Computed values

compound  space group  case  theory  remark  result  experiment
Pb3CdTe2Se2  Cm  1 + 1 superlattice  r2SCAN  -  hole mass (harmonic mean over directions) 0.192 m_e  -
GaInSeTe  -  two-dimensional structure, 2L, θ = 180°, Te atop In  LDA  -  calculated band gap 0.9 eV  -
InGaS2  -  sheet, two layers, parallel, S over S  r²SCAN+D3(BJ)  doubtful  ionization potential 6.0 eV  -
SnBiSbS4  -  sheet, two layers, turned 180°, S over a deeper S  PBE0@PBE  doubtful  ionization potential 6.3 eV  -
TlGaSeTe  -  sheet, two layers, parallel, Te over a hollow  PBE+D3(BJ)  doubtful  work function 4.5 eV  -
Li2NbO6Ta  R3  superlattice period 1 + 1  PBEsol  -  volume 11 Å³/atom  -
HgZnSe2  P63mc  -  PBE  -  lattice constant a 4.228 Å; lattice constant c 13.99 Å; density 6.497 g/cm³; mean distance to the nearest neighbour 2.549 Å; mean distance from Hg to its 4 nearest neighbours 2.676 Å  -
WMoSe2S2  P-6m2  4 + 4 superlattice  GFN1-xTB (tight binding)  -  hole mass (harmonic mean over directions) 0.754 m_e; shear modulus (Hill average) 31.35 GPa; Young's modulus (Hill average) 78.95 GPa; elastic constant C11 165.7 GPa; elastic constant C12 31.72 GPa; elastic constant C13 12.18 GPa  -
Fe2Pt4CuNi  P4/mmm  1 + 1 superlattice  MACE-MPA-0 (machine-learned potential)  not the ground state  formation energy -0.2 eV/atom  -
CGe2Si2Zr  Imm2  -  PBEsol  -  density 4.566 g/cm³; mean distance to the nearest neighbour 2.181 Å; lattice constant a 3.154 Å; lattice constant b 3.878 Å; lattice constant c 18.11 Å; mean distance from Zr to its 2 nearest neighbours 2.182 Å  -
rhombohedral LaAlO3  R-3c  -  PBEsol  -  calculated band gap 3.9 eV  band gap 5.6 eV (perovskite)
YTaSiGe  Pmc21  1 + 1 superlattice  PBE  doubtful: it includes the strain energy of another functional's geometry  formation energy -0.5 eV/atom  -
AlGa2InSb4  P3m1  superlattice period 1 + 1  PW91  -  calculated band gap 0.0 eV  -
MoSeTe  -  two-dimensional structure, 2L, θ = 180°, Te atop Se  rev-vdW-DF2  -  lattice constant a 3.418 Å; mean distance to the nearest neighbour 2.606 Å; height between the outermost atoms 10.91 Å; spacing of the two layers' centres 7.425 Å  -
InGaAl2AsP2Sb  Pm  1 + 1 superlattice  PBEsol  -  mean distance from In to its 4 nearest neighbours 2.597 Å; mean distance from Ga to its 4 nearest neighbours 2.489 Å  -
CuAu-ordered InGaSb2  P-4m2  1 + 1 superlattice  PBE  -  density 5.351 g/cm³; mean distance to the nearest neighbour 2.754 Å; lattice constant a 4.544 Å; lattice constant c 6.434 Å; mean distance from In to its 4 nearest neighbours 2.848 Å; mean distance from Ga to its 4 nearest neighbours 2.722 Å  -
YTaO4  I-4m2  -  PBEsol  -  density 6.349 g/cm³; mean distance to the nearest neighbour 2.011 Å; lattice constant a 3.989 Å; lattice constant c 10.97 Å; mean distance from Ta to its 6 nearest neighbours 1.998 Å  YTaO4 (phase not stated): density 7.5 g/cm³ (Nb-activated phosphor)
Cd2SSeTeZn  Pmn2_1  superlattice period 2 + 2  HSE06@PBE  -  calculated band gap 1.2 eV  -
hexagonal La2O3  P-3m1  -  PBEsol  doubtful  hole mass (harmonic mean over directions) 1.560 m_e  -
ClCrP  -  two-dimensional structure, 2L, parallel, top-layer P over bottom-layer Cl  r²SCAN+rVV10  doubtful: so small a gap may close between the k-points  calculated band gap 0.1 eV  -
Bi2Te3  -  two-dimensional structure, 2L, parallel, top-layer Te over bottom-layer Bi  LDA  -  calculated band gap 0.6 eV  -
Bi2Se2Te  -  two-dimensional structure  LAK  -  electron affinity 4.4 eV  -
HfVSiGe  Pmm2  -  PBEsol  -  formation energy -0.4 eV/atom  -
N2WZr  P-6m2  -  PBE  -  calculated band gap 0.0 eV  -
Pb2SSe3Sn2  Pm  superlattice period 2 + 2  LDA  -  electron effective mass 0.22 m_e  -
CuAu-ordered AsGa2P  -  -  PET-OMAD-S (machine-learned potential)  -  shear modulus (Hill average) 40.54 GPa; Young's modulus (Hill average) 102.3 GPa; elastic constant C11 134.0 GPa; elastic constant C12 27.91 GPa; elastic constant C13 53.07 GPa; elastic constant C33 106.5 GPa  -
GaS  -  sheet, two layers, turned 180°, S over a hollow  vdW-DF-cx  -  ionization potential 6.0 eV  -
AlGaInO6Sc  R3  superlattice period 1 + 1  LDA  -  bulk modulus 216 GPa  -
CHf2NTi2  I-4m2  superlattice period 1 + 1  PBE  doubtful: it includes the strain energy of another functional's geometry  formation energy -0.9 eV/atom  -
Ni2SbAs  P-6m2  -  PBE  -  density of states within about 0.4 eV of the Fermi level 0.535 states/eV per atom  -
AlAsTe2Zr2  P-4m2  -  PBEsol  -  density of states within about 0.4 eV of the Fermi level 0.226 states/eV per atom  -
LaPd2Sb2  P4/nmm  -  optB88-vdW  -  formation energy -0.8 eV/atom  -